[r2SCAN+rVV10] α-cristobalite SiO2(101) with 4.9 single silanols per nm², etch step (*O)2(*S)SiF + H(g) → (*O)2SiHF + *S• (H• breaking the Si-S back bond, from the Si side; S in place of one of the site's O neighbours), 1.63 nm² cell (remark: not checked against measurements): adsorption energy before reaction (negative if bound) = -0.08 eV, reaction energy (from the separated reactants to the product) = 0.15 eV
[transition-state theory on rev-vdW-DF2//r2SCAN+rVV10] H/Si(110) at a coverage of one H on every top-layer Si atom, etch step (*Si)SiF3 → *SiF + SiF2(g) (SiF2 leaving; once the site has reacted with 2 HF), 1.25 nm² supercell (remark: r2SCAN+rVV10 missed its lab check on barriers; a lower path may exist): log10 of the rate constant of crossing the barrier in s⁻¹ (25 °C) = -11.6, log10 of the rate constant of crossing the barrier in s⁻¹ (250 °C) = -0.8, log10 of the rate constant of crossing the barrier in s⁻¹ (600 °C) = 5.0
[HSE06 on r2SCAN+rVV10 geometries] Pca2₁ HfO2 with 12.5% Y on cation sites, compensated by vacancies on 3.12% of O sites, (001) film, in-plane biaxial strain +2%, a single quasi-random Hf28Y4O62 configuration (remark: not checked against measurements): calculated band gap (counting any defect levels) = 5.36 eV
[HSE] wurtzite GaN, Li_Ga–As_N complex, charge -1, spin 1/2, about C3v symmetry, nucleus: Ga with 4 N at 1.96 to 1.97 Å, 3.49 Å from the atom with the most spin: quadrupole coupling eQVzz/h of ⁶⁹Ga = 5.54 MHz, field-gradient asymmetry η = 0.00, net spin on the atom (in its Voronoi cell) = 0.004 electrons, net p spin on the atom (in its PAW sphere) = -0.002 electrons
[harmonic transition-state theory on optB88-vdW//rev-vdW-DF2] reaction Co(tmeda)Cl2* → CoCl2* + tmeda* on Si-terminated CoSi2(111) precovered with 2.7 N(CH3)2 per nm², 1.49 nm² cell, tmeda: tetramethylethylenediamine (remark: the same calculation in rev-vdW-DF2 missed its lab check on clean surfaces' barriers; DFT didn't follow the whole path; may be too fast, as any rise to the separated fragments isn't counted; further bonds break past the saddle): log10 of the reaction probability per collision from the gas (300 °C, if the layer doesn't block it) = 0.0
[HSE] interstitial C defect in the near-interface region of an Al2O3/4H-SiC(0001) stack, 2.8 Å into the amorphous Al2O3 from interface 1, the Si face, (0001), of 4H-SiC against Al2O3, bonded to 1 Al + 2 O at charge +2, bonded to 2 Al + 1 H + 1 O at charge -2 (remark: one site in one model; its rebonding leaves an atom further out short of a bond; the defect moves or rebonds away from this site): net spin moment (charge state 0) = 0.00 μB, length of the C atom's shortest bond, to H (charge state 0) = 1.107 Å, intrinsic atomic orbital (IAO) charge of the C atom (charge state 0) = -0.63 e
[r²SCAN] HfZrO4 (space group Cmmm), Sr_Hf defect: Bader charge of the Sr atom (defect charge -2) = 1.59 e
[r²SCAN] 4H-SiC, S_Si defect, 4H polytype, charge +2, C3v symmetry, local vibrational mode: the 2nd highest of 3, mostly of atoms other than the defect's S, 2-fold degenerate, in a phonon gap (remark: its lab check passed, but had no case like this): isotope shift of the harmonic wavenumber (³⁴S in place of ³²S at the defect's S) = -1.6 cm-1
[GGA-PBEsol] amorphous InGaZnO4 with a surface OH density of 6.9 nm⁻², band of the Hf-Cl stretch of Cl bonded to Hf (the lower in wavenumber of 2 such; one mode per cell) at the reacting site before the step O-H* + O-HfCl3* → (O)2HfCl2* + HCl (earlier: HfCl4 binds at O-H and loses Cl as HCl), 1.2 nm² supercell (remark: not checked against measurements; one small patch, and a learned potential made the glass; less sure, as it couples to atoms that were held): infrared intensity (per cell, field normal to the surface) = 2.7 km/mol
[r2SCAN+rVV10] polar orthorhombic (Pca21) ZrO2 with Ga on 12.5% of the cation sites and compensating vacancies on 3.12% of the O sites, (111) film at 0% biaxial strain, one quasi-random Zr28Ga4O62 cell (remark: the polar phase is strongly distorted): volume per cation site = 33.71 Å³, mean polar displacement of the anions from their fluorite sites = 0.177 Å, mean in-plane stress (positive if tensile) = 0.2 GPa
[r²SCAN] sigma-5 (210)[001] symmetric tilt grain boundary in fcc Ag with O impurity, one solute per 0.75 nm² of boundary area (remark: only its sign was checked against measurements): Rice-Wang change in the work of separation per solute atom (negative if embrittling) (solute at its most stable site on either fracture surface) = -0.42 eV, change in the work of separation per area (solute at its most stable site on either fracture surface) = -0.09 J/m²
[RPBE on rescaled r2SCAN geometries] WC (space group P-6m2), Cl bound to the W vacancy, Cl in V_W (5 W, 5 C nearby), displaced host C, solution energy with vacancy formation, Cl from HCl, H2 released, μ_W = elemental W (remark: not checked against measurements): solution energy (without zero-point energy) = 9.48 eV, solution energy (with zero-point energy from r2SCAN) = 9.50 eV
[r2SCAN+rVV10 on rev-vdW-DF2 geometries] clean iridium (111) surface, ordered monolayer of the alkyne C10H18 (R-C≡CH → RCC* + ½ H2, R = octyl), Γ = 4.49 molecules nm⁻², 2/cell (remark: not checked against measurements; a thicker slab probably binds a little more strongly): reaction energy per molecule (from the uncoated surface and the gas, negative if favourable) = -2.50 eV
[r2SCAN+rVV10] perovskite BaTiO3 with 2 In for Ti and 1 O vacancy in 8 formula units, lowest arrangement found, stress-free, space group P1, pseudocubic axes a ≤ b ≤ c (remark: not checked against measurements; includes local shifts around the defects): mean polar displacement of Ti along a = 0.099 Å, mean polar displacement of Ti along b = 0.098 Å, mean polar displacement of Ti along c = 0.042 Å, ionic polarization from formal charges = 14.3 μC/cm²
[r²SCAN] monoclinic HfO2, N_i–Ti_Hf complex, total magnetic moment 0 μB for q = +1 and 1 μB for q = 0, metastable configuration at q = +1 (remark: one charge is never the lowest (negative U); this method missed its lab check): transition level above valence band (+1/0) = 1.10 eV, transition level below conduction band (+1/0) = 3.49 eV
[r2SCAN+rVV10//rev-vdW-DF2] the reaction Si2Cl6* → 2 SiCl3* on Si-terminated TaSi2(10-12) precovered with 17.7 Ta per nm², 1.53 nm² cell (remark: the same calculation in rev-vdW-DF2 missed its lab check on clean surfaces' barriers; the layer has a lower arrangement that the search missed; only an estimate, as no saddle converged; a reactant or product has no intact minimum): energy of the transition state relative to the gas-phase reactant = -1.61 eV
[r2SCAN with semicore states] a-InGaZnO (In:Ga:Zn = 1:1:2), Zn atom (bonded to 4 O at 1.89 to 2.06 Å), pristine, quenched model 8 (remark: such values missed their lab check; a learned potential made the glass): quadrupole coupling C_Q of ⁶⁷Zn = 27.0 MHz
[r²SCAN] cubic GaAs, S_As–C_As complex, charge 0, Cs symmetry, local vibrational mode: the 3rd highest of 3, mainly a stretch of Ga-C: share of the mode's kinetic energy (on the defect's C) = 0.94, share of the mode's kinetic energy (on a Ga 2.07 Å from the defect's C) = 0.04, angle of the motion from a ⟨111⟩ direction (for the defect's C) = 6 degrees
[HSE06 on r2SCAN+rVV10 geometries] polar orthorhombic (Pca21) Hf0.5Zr0.5O2 with Zn on 3.12% of the cation sites and W on 3.12% of the cation sites, at zero stress, one Hf15Zr15ZnWO64 SQS realization, spatially uniform switching, roles of polar and spacer layers exchanged (remark: not checked against measurements; may be too low, as this method's own top may lie elsewhere; another path to the same state is lower): switching barrier = 30.2 meV per formula unit
[r2SCAN ΔSCF] a-InGaZnO (In:Ga:Zn = 1:2:1), O atom (neighbours Ga at 1.93 Å (which has 4 O), Ga at 1.93 Å (4 O), Zn at 1.99 Å (4 O), Zn at 2.20 Å (4 O); 2.36 Å from the defect) at an O vacancy (charge +2; the missing O was bonded to 1 In, 2 Ga and 1 Zn; nearest metals In at 2.2 Å, Ga at 2.3 Å, Ga at 2.3 Å, Zn at 2.4 Å and Ga at 3.2 Å) (remark: not checked against measurements; a learned potential made the glass; includes a lasting rearrangement of the glass; without the cell's charged background, about 0.2 eV higher per unit of positive charge): core-level O 1s binding-energy shift (relative to its element's mean in the defect-free film) = 1.44 eV
[LAK on r2SCAN geometries] non-crystalline In-Zn oxide of metal composition In:Zn = 2:1, O atom (bonded to 4 In at 2.14 to 2.25 Å), pristine, quenched model 5 (remark: such values missed their lab check; a learned potential made the glass): quadrupole coupling C_Q of ¹⁷O = -2.18 MHz
[RPBE on rescaled r2SCAN geometries] Mo (space group Im-3m), free-standing 1.18 nm thick (111) film, 13 atomic layers, with 5.8 N atoms/nm² adsorbed in an ordered layer on the top face, 300 K, current along [1-21] (remark: not checked against measurements): ballistic conductance per width (Fermi level shifted by -0.2 eV) = 8.06 G₀/nm, ballistic conductance per width (Fermi level shifted by -0.1 eV) = 8.61 G₀/nm, ballistic conductance per width (Fermi level shifted by +0.1 eV) = 5.42 G₀/nm, ballistic conductance per width (Fermi level shifted by +0.2 eV) = 5.67 G₀/nm
[r2SCAN ΔSCF on r2SCAN+rVV10 geometries] hydroxylated monoclinic ZrO2(-111), with 4.5 bridging OH per nm², Zr atom (in C4H12N2Zr; bonded to 2 N, and to 4 O of the surface) of the adsorbed product of the step O-H* + O-Zr(NMe2)3* → (O)2Zr(NMe2)2* + HNMe2 (earlier: Zr(NMe2)4 binds at O-H and loses NMe2 as HNMe2), coverage 0.75 per nm² (remark: its lab check passed, but had no case like this; the product may have lower forms; less sure for a transition metal in a compound): core-level Zr 3d5/2 binding-energy shift (relative to the substrate's own line) = -0.94 eV, initial-state part of the Zr 3d5/2 shift (relative to the substrate's own line) = -0.99 eV, final-state (screening) part of the Zr 3d5/2 shift (relative to the substrate's own line) = 0.05 eV
[r2SCAN+rVV10] a 3-atom Ni cluster on bare RuO2(110), lowest form found, unreacted with the surface (remark: this method missed its lab check; rests on an intact structure that is metastable against reacting with the surface; the slab's magnetism may be an artefact; a cluster changed between flat and heaped in this method): binding energy per atom against isolated adatoms (positive if bound) = 0.54 eV, energy to detach one atom as an isolated adatom = 0.87 eV, energy per atom relative to the bulk metal = 0.94 eV, binding energy per atom against free atoms (positive if bound) = 3.91 eV